Compound; Symmetry; Case; Theory; Remark; Result
monoclinic ZrO2; -; pair made of Zr-site Si and O-site Cl (SiZr–ClO), charge 0, spin 1/2, on the O site with 3 Zr at a mean 2.09 Å, about C1 symmetry, nucleus: Zr with 7 O at 2.05 to 2.32 Å, 5.65 Å from the atom with the most spin; hybrid DFT (HSE06); "not checked against measurements; this charge is never the stable one"; "e²qQ/h (⁹¹Zr) -26.1 MHz; nuclear quadrupole coupling asymmetry η 0.22"
ordered Hf0.5Zr0.5O2; No. 7; pair made of Hf-site Mg and O-site C (MgHf–CO), polar orthorhombic phase, Hf and Zr in alternate (001) planes, charge +1, spin 1/2, on the O site with 2 Hf and 1 Zr at a mean 2.11 Å, about C1 symmetry, nucleus: Zr with 7 O at 2.10 to 2.30 Å, 2.98 Å from the atom with the most spin; r2SCAN on HSE06 geometries; this charge is never the stable one; "e²qQ/h (⁹¹Zr) 24.8 MHz; net spin within the atom's Voronoi cell 0.014 electrons"